Calculated properties

Task: estimate the DFT-PBE result for filled skutterudite LaFe4Sb12 ((111) in-plane biaxial strain of +0.75%).
Answer: net moment 0.06 μB per atom

Q: What does PBE+D3(BJ) give for In2Te2S in No. 160?
A: The volume is 27.4 Å³ per atom.